First-principles data

Ca3V5O12 (010) surface (R-3c, no. 167) | r2SCAN+U | ΔE_H* (anion site): -0.25 eV
Ag4Ta7(AsF6)F42 (102) surface (P1, no. 1) | r2SCAN+D4 | E_surf: 0.17 J m⁻²
Zr3P (101) surface (P42/n, no. 86) | DFT-PBEsol | E_surf: 1.98 J m⁻²
Ag2PbGeS4 (Ama2, no. 40) | an optimally tuned hybrid (PBE-based, with a spin-orbit correction) | offset of the lowest direct gap above the band gap, calculated with the optimally tuned hybrid: 0.07 eV
1T-TiTe2 (P-3m1, no. 164) | DFT-r2SCAN | net magnetic moment μ: 0.00 μB/atom
MgSi (P21/m, no. 11), interstitial hydrogen atom | DFT-r2SCAN | binding energy for single-H insertion: -0.43 eV | V(host + one H atom) − V(host): 2.3 Å^3 | difference in total cell magnetic moment (with minus without one interstitial H atom): 0.00 μ_B
SrNi4O8 (R-3m, no. 166) | DFT-HSE06 | calculated minimum vertical gap between the valence and conduction bands: 1.58 eV
ThRh4B4 (P42/nmc), (001) surface | DFT-r2SCAN (remark: on (001), C next to Th, H to B and Th) | CH4 dissociation barrier starting from the gas-phase molecule at the r2SCAN level: 0.88 eV | r2SCAN activation energy for dissociation of adsorbed CH4: 1.12 eV | CH4 dissociation TS energy (r2SCAN): 0.88 eV | dissociative chemisorption energy of CH4 with fragments on neighbouring sites at the r²SCAN level: 0.11 eV
Ag2HgGeTeS3 (Cm, no. 8) | r2SCAN+rVV10 | ρ: 6.06 g cm⁻³ | E_hull (compound itself excluded from the hull): 41 meV per atom | crystal binding energy relative to isolated atoms: 3.08 eV/atom
TaMn2 (P63/mmc, no. 194) | DFT-r2SCAN | largest site-resolved magnetic moment: 2.76 μ_B | saturation magnetic polarisation Js: 0.00 T | abs(P(EF)): 0.00 % | E(lowest non-FM order) − E(FM): -89 meV per magnetic atom
SrAg2Ga (Pnma), (100) surface | DFT-r2SCAN | E_surf: 0.81 J m⁻²
BaGe4O9 (P321, no. 150) | r2SCAN, Reuss's bound at 300 K | Reuss bulk modulus KR at 300 K (r2SCAN): 96.2 GPa